DFT results

LaCoSi (P4/nmm) / r2SCAN+SOC / magnetic moment per atom: 0.1 μB per atom
Ti₁₀PbSi (C2/m) / r2SCAN meta-GGA / softest optical mode frequency at q = 0 (negative if unstable): 78.57 1/cm
Sc₂ZrMg (Pmm2) / r2SCAN+SOC / volume: 24 Å³/atom
Ti₃Pd (I4/mmm) / OFR2 (remark: doubtful: the average over energy may be far from the value at the Fermi level itself, and can even change the other way) / electronic density of states near the Fermi level (within about 0.2 eV): 1.487 states/eV per atom
ordered Mg₀.₂Cd₀.₄Zn₀.₄O (R3m) / DFT (PBEsol) (remark: doubtful: the gap is so narrow that the bands may be inverted) / CBM effective mass: 0.09 m_0
Hf₃TaN₄ (P4/mmm) / optB88-vdW / ΔEf: -1.7 eV/atom
Ga5SbAs4 (I-4) / DFT (PBEsol) / volume: 24 Å³/atom
YTiAl (P4/nmm) / r2SCAN meta-GGA / bulk resistivity at room temperature: 91 μΩ·cm
CdIn₄Sb₄S (R3m) / HSE06 hybrid DFT / computed direct gap Eg,dir: 0.288 eV
MgCuP (P4/nmm) / PET-OMAD-S (machine-learned potential) / elastic modulus C44: 63.98 GPa / isotropic Poisson ratio (VRH): 0.269 / longitudinal sound velocity vl (polycrystalline): 6.011 km/s / polycrystalline shear wave velocity: 3.378 km/s / ΘD (elastic): 456.3 K
S (P3₂21), +0.75% uniaxial strain along [0001] / GLLB-SC / computed direct gap Eg,dir: 3.767 eV
BaIrF₆ (R3̄m), -0.75% biaxial strain in the (11-20) plane / DFT (PBEsol) / electronic density of states near the Fermi level (within about 0.2 eV): 0.922 states/eV per atom / spin polarization near EF: -97.92 % / largest single-site spin moment (m_max): 0.549 Bohr magnetons / elastic strain energy: 0.425 meV atom⁻¹ / half-trace of the in-plane stress tensor (compression negative): -0.737 GPa
epsilon-Ag₃Sn / PET-MAD-S 1.6 (machine-learned potential) / softest optical mode frequency at q = 0 (negative if unstable): 56.08 1/cm
TaTiSi₄ (C2/m) / r2SCAN+SOC (remark: doubtful: it includes the strain energy of another functional's geometry) / ΔEf: -0.3 eV/atom
Sr₂PtZn (Amm2) / PET-OMAD-S (machine-learned potential) / ΔEf: -0.5 eV/atom
Cs₂AcLaSeS₃ (Pm) / PET-MAD-S 1.6 (machine-learned potential) / ΔEf: -2.2 eV/atom
Cd4Pb2SSe5 (P3m1) / DFT (PBEsol) / computed direct gap Eg,dir: 1.028 eV
LuBrI₂ (P2₁/m) / vdW-DF-cx / volume: 35 Å³/atom
LaAuSO2 (P21), -3.6% biaxial strain in the (001) plane / HSE06 hybrid DFT / computed direct gap Eg,dir: 2.612 eV / elastic strain energy: 16.52 meV atom⁻¹ / half-trace of the in-plane stress tensor (compression negative): -3.739 GPa
ordered SnZnSTe₀.₅Se₀.₅ (Pm) / rVV10 / computed bandgap energy: 0.4 eV
LaHg3Al (I4mm), +0.5% biaxial strain in the (001) plane / SevenNet-l3i5 (machine-learned potential) (remark: without LO-TO splitting) / maximum zone-center phonon frequency (no LO-TO splitting): 270 1/cm
AuInS2 (R-3m), +2% uniaxial strain along [0001] / DFT (PBEsol) / volume: 23 Å³/atom
Ba2Y2LiAg3 (I4mm) / r2SCAN meta-GGA / electronic density of states near the Fermi level (within about 0.4 eV): 0.839 states/eV per atom / highest Γ-point phonon frequency of the simulation cell: 295.0 1/cm / energy of mixing ΔE_mix (reference states: BaYAg₂ and BaYLi₂, both in space group P4/mmm): -10.10 meV atom⁻¹
A15 Mo₃Ga / PET-OMAD-S (machine-learned potential) / bulk modulus B: 231 GPa